Calculated properties

Calculations on a Ca substitutional on Ga next to a F substitutional on N in GaN (charge 0, spin 1/2, about C1 symmetry, nucleus: Ga with 3 N at 1.96 Å, with the most spin) with r²SCAN on HSE06 geometries (remark: this charge is never the stable one; the isotropic part lacks core polarization; in a test radical the isotropic part was over 25% off the all-electron value) yield an isotropic ⁶⁹Ga hyperfine coupling a of 2154 MHz and an axial ⁶⁹Ga hyperfine coupling b (A∥ = a + 2b) of 97.5 MHz.